Computed values

| compound | space group | system | method | result |
|---|---|---|---|---|
| BiZn2Sb3 | P2_1/c, No. 14 | - | HSE | calculated E_g (direct) 0.59 eV |
| NbTi3N4 | P-3m1, No. 164 | - | r²SCAN | heat of formation -1.80 eV per atom |
| Ca2Ti3O8 | R-3m | - | r²SCAN+rVV10 | bulk modulus K 144 GPa |
| Nb3Ti3SbTe13 | R3m, No. 160 | temperature: 600, bands: hse06, carriers: holes, doping: 21 | phonons at Γ and the response to a field (r²SCAN+rVV10) | static dielectric constant used in AMSET 26.6; effective PO phonon energy ħω_PO 20 meV |